DFT results

Calculations on Zn on In's site in InGaZnO4 (P2/m) (Ga and Zn ordered in rows, charge 0, spin 1/2, on the In site with 6 O at a mean 2.19 Å, about C2h symmetry, nucleus: O with 2 Zn at 2.00 to 2.04 Å and 2 In at 2.18 Å, with the most spin, mean of 4 alike) with HSE yield a smallest-magnitude principal value of the ¹⁷O hyperfine tensor of 8.01 MHz, an oxygen-17 hyperfine interaction tensor eigenvalue with the middle absolute value of 8.25 MHz, a largest-magnitude principal value of the ¹⁷O hyperfine tensor of -87.2 MHz and a core correction A$_{1c}$ to the ¹⁷O Fermi-contact hyperfine coupling of 27.7 MHz.
Calculations on a Cl atom (bonded to Si of the surface) of reacted ZrCl4 (split into Cl3Zr (on O) and Cl (on Si)) on CH$_{3}$-functionalized a-SiO$_{2}$ with 4.1 Si-CH$_{3}$ sites per nm² (at a coverage of 0.69/nm²) with r²SCAN on r²SCAN+rVV10 geometries (remark: one small patch, and a learned potential made the glass; other products may be lower) yield a net Bader charge of the chlorine atom in the ground state of -0.76 e, a Bader charge on Cl in the core-hole state, including the charge of the hole of 0.02 e and an increase in the adsorbate's Bader electron population with the core hole (an overestimate of the charge transfer) of 0.17.